r2SCAN+rVV10 predicts that the (100) surface of padmaite (BiPdSe) has a work function Φ of 4.61 eV. r²SCAN predicts that tetragonal GdLa₂Si₂(310) surface (P4/mbm) has a work function Φ of 3.11 eV.